Computed values

PBEsol Born charges gives the cell's unreacted O-H bonds (3, held in place) around the step O-H* + HfCl4 → O-HfCl3* + HCl on alpha-cristobalite SiO₂ (101) surface carrying 4.9 × 10¹⁴ single silanols/cm² (1.6 nm² cell) (remark: not checked against measurements; rough, from few k-points) a summed infrared intensity of their stretches (before the step, field normal to the surface) of 22 km/mol.